Computed values

1. C8H12NNaO10 [P-1]: r2SCAN+rVV10 electron mass 3° off the [1−10] direction 3.1 m_e, electron mass 2° off the [110] direction 8.5 m_e